Compound & Symmetry & Case & Theory & Remark & Surface energy per unit area [J/m^2] & experiment \\
\hline
rock-salt titanium mononitride(110) surface & Fm-3m, no. 225 & slab thickness = 10.5 Å & MEAM (force field) & - & 2.62 & - \\
Sr3CrN3(0001) surface & P63/m, no. 176 & slab thickness = 7.8 Å & DFT-PBEsol & doubtful: a reported test of magnetic order or of stability may not show what is said of it & 0.73 & - \\
TaP & I41md & (110) surface, 3.5 Å film & DFT-PBEsol & - & 2.50 & - \\
CoNiGeSi & Pmc21 & (010) surface, 17.8 Å film & DFT-PBE & - & 1.88 & - \\
InGaNAs(11-20) surface & P3m1, no. 156 & slab thickness = 3.8 Å & DFT-PBEsol & - & 0.50 & - \\
RhCo2(10-10) surface & P-3m1, no. 164 & slab thickness = 11.3 Å & DFT-PBEsol & doubtful: it includes the strain energy of another functional's geometry & 2.62 & - \\
chalcopyrite copper indium diselenide(110) surface & - & slab thickness = 6.1 Å & MACE-MPA-0 (machine-learned potential) & - & 0.33 & - \\
NiAl2(001) surface & Immm, no. 71 & slab thickness = 8.0 Å & DFT-PBEsol & doubtful: it includes the strain energy of another functional's geometry & 1.79 & - \\
NaCl-type tin(II) selenide(110) surface & - & slab thickness = 4.2 Å & SCAN & doubtful: it includes the strain energy of another functional's geometry & 0.14 & - \\
hexagonal close-packed nickel(11-20) surface & - & slab thickness = 7.5 Å & DFT-PBEsol & doubtful: it includes the strain energy of another functional's geometry & 2.63 & Ni (Fm-3m): mean surface energy 2.28 J/m² (solid-vapor surface) \\
vacancy-ordered double perovskite rubidium hexachlorotitanate(111) surface & Fm-3m, no. 225 & slab thickness = 11.4 Å & DFT (LDA) & doubtful: it includes the strain energy of another functional's geometry & 0.15 & - \\
NbC & P63/mmc & (10-10) surface, 21.6 Å film & DFT-r2SCAN & - & 2.64 & NbC (Fm-3m): mean surface energy 2.35 J/m² \\